DFT results

We ran HSE06 on a substitutional S impurity at the O site (S(O)) in monoclinic Ga2O3 (charge +3, spin 1/2, on the O site with 3 Ga at a mean 1.91 Å, about C1 symmetry, nucleus: O with 3 Ga at 1.85 to 1.97 Å, 2.82 Å from the atom with the most spin) (remark: this charge is never the stable one) and found that its ¹⁷O hyperfine coupling (Axx + Ayy + Azz)/3 is -13.5 MHz, its ¹⁷O dipolar hyperfine coupling T (A∥ = a_iso + 2T) is -9.57 MHz, its ¹⁷O CQ is 5.86 MHz, its EFG asymmetry (Vxx − Vyy)/Vzz is 0.38, its local spin population from Voronoi analysis is 0.057 electrons and its site-projected net spin of s character (PAW sphere) is 0.002 electrons.